Computed values

MoO3 (amorphous, OH: 4.1 nm⁻², Mo native oxide model) vs SiO2 (amorphous, OH: 4.1 nm⁻²), initial uptake of Hf(NO3)4 with no inhibitor, p_precursor = 10 Pa | transition-state theory on ωB97M-V//r2SCAN+rVV10 (no better than guessing on published processes) (remark: r2SCAN+rVV10 missed its lab check on sticking probabilities; first steps on ideal surfaces, not a film's selectivity; one patch of a glass that a learned potential made; the limits are for a further step that takes 1 s or no time; the slab has a lower form; this approach missed its lab check on selectivity) | log₁₀ of uptake rate on oxidized Mo over SiO2 (lower limit, 150 °C) -2.3 | upper bound on log10(rox-Mo/r_SiO2) at 150 °C -1.2
polar orthorhombic (Pca21) HfO2 with Gd on 12.5% of the cation sites, Ge on 6.25% of the cation sites and compensating vacancies on 3.12% of the O sites, stress-free, one quasi-random Hf26Gd4Ge2O62 cell, single domain, axis 1 the long one and 3 along the polarization as counted from fluorite | DFT (LDA) (remark: not checked against measurements) | piezoelectric stress coefficient e33 -0.79 C/m² | piezoelectric stress coefficient e31 0.17 C/m² | piezoelectric stress coefficient e32 -0.77 C/m² | piezoelectric stress coefficient e15 0.83 C/m² | piezoelectric stress coefficient e24 1.10 C/m²